[hybrid DFT (HSE06)] Ag2VF8 (C2/m): calculated bandgap energy = 0.00 eV